Simulation summary

restructured bare (001) surface of monoclinic HfO2 following exchange of 5.7 oxygen atoms per nm² for 2 Br apiece, simulation cell with a 1.05 nm² cross-section parallel to the surface | r²SCAN+rVV10 (remark: a rebuilt layer, which a real surface needn't reach) | mean net atomic charge (Bader) before modification, surface Hf that gains 2 added Br neighbors 2.65 e | mean Bader charge of surface Hf bonded to 2 added Br, after modification 2.60 e | mean d(Hf–O) of intact back bonds, pre-modification, surface Hf receiving 2 added Br 2.152 Å | mean Hf–O back-bond length after modification, intact back bonds of surface Hf bonded to 2 added Br 2.087 Å
structurally rearranged OH-functionalized amorphous InGaZnO4 surface following OH-to-F ligand exchange at 6.9 nm⁻², simulation cell with a 1.16 nm² cross-section parallel to the surface | r²SCAN+rVV10 (remark: one patch of a glass that a learned potential made) | mean net atomic charge (Bader) before modification, surface Zn that gains 1 added F neighbors 1.33 e | mean Bader charge of surface Zn bonded to 1 added F, after modification 1.38 e | mean d(Zn–O) of intact back bonds, pre-modification, surface Zn receiving 1 added F 1.995 Å | mean Zn–O back-bond length after modification, intact back bonds of surface Zn bonded to 1 added F 2.003 Å